Computed values

compound  space group  functional  result
ordered WTe2.5Se0.5  P1  r2SCAN+rVV10  average bond length from Se to its 2 closest atoms 2.664 angstrom
Ge4Se5O3  P1  HSE06  average bond length from Se to its 2 closest atoms 2.359 angstrom
Ge2SbTe2Se  Pm  r2SCAN+rVV10  average bond length from Se to its 2 closest atoms 2.527 angstrom; average bond length from Te to its 2 closest atoms 2.755 angstrom
Cu2B2S2TeSe  C2  HSE06  average bond length from Se to its 2 closest atoms 2.087 angstrom; average bond length from Te to its 2 closest atoms 2.258 angstrom
Bi2TeSe3Cl8  P1  HSE06+D3  average bond length from Se to its 2 closest atoms 2.354 angstrom
Ge2SbSe3  P2_1/m  r2SCAN+rVV10  average bond length from Se to its 2 closest atoms 2.537 angstrom
Pd2K4TeSe3  Cm  HSE06  average bond length from Se to its 2 closest atoms 2.505 angstrom; average bond length from Te to its 2 closest atoms 2.610 angstrom
Zn2Ba2Se3S  Pm  PBEsol  average bond length from Se to its 2 closest atoms 2.486 angstrom; average bond length from S to its 2 closest atoms 2.362 angstrom
SnAu2BaSe3S  P1  HSE06  average bond length from Se to its 2 closest atoms 2.497 angstrom
Ga4SeSTe4  Cm  r2SCAN  average bond length from Se to its 2 closest atoms 2.354 angstrom; average bond length from S to its 2 closest atoms 2.232 angstrom